compound  symmetry  functional  long-wavelength refractive index  electronic contribution to the dielectric constant  n(589 nm)  long-wavelength birefringence  birefringence at 589 nm  Abbe number
C8H8OS2  P2_1, no. 4  r2SCAN+rVV10 shifted to the HSE06 gap  1.88  3.53  1.93  0.225  0.253  24